{"compound": "Ga7As4Sb3", "space_group": "#160", "method": "LDA", "calculated energy gap [eV]": 0.0}